Calculated properties

Q: What does rev-vdW-DF2 give for adsorbed CH3C(CH2)CH2 on Al-terminated Ni2Al3(10-11)?
A: The minimum bond length from adsorbed-species carbon to surface aluminum is 2.04 Å and the maximum C-C bond length within the adsorbate is 1.54 Å.

Q: What does rev-vdW-DF2 give for CCC on θ-CuAl2(101), Al/Cu termination (remark: the surface itself rearranges)?
A: The minimum bond length from adsorbed-species carbon to surface aluminum is 1.96 Å, the minimum bond length from adsorbed-species carbon to surface copper is 2.10 Å and the maximum C-C bond length within the adsorbate is 1.37 Å.